Calculated properties

fluorinated monoclinic HfO2(-111), with 18.3 F per nm², surface F atom (bonded to Hf; 0.5 Å below the adsorbate-free surface's top heavy atom) beside intact adsorbed EtCOOH, coverage 0.76 per nm² / r²SCAN+rVV10 (remark: the surface is metastable, as it has a lower form; a bond of the surface opens) / bond distance R(F–Hf) 1.91 Å